Simulation summary

[PBEsol] Al3Zr (#139), Ni_Al, the 4d Al site, D023 structure (remark: not checked against measurements): formation energy relative to that of Ni's most stable site (extreme Al-rich limit, where a native defect costs no energy) = 1.10 eV, formation energy relative to that of Ni's most stable site (extreme Zr-rich limit, where a native defect costs no energy) = 0.33 eV, formation energy relative to that of Ni's most stable site (chemical potentials midway between their two extremes) = 0.33 eV